[DFT (LDA)] monoclinic ICl3F12 (Cm) (remark: doubtful: it includes the strain energy of another functional's geometry): E_mix (ref. IF3 and ClF3, both Cmc21) = 11.93 meV atom⁻¹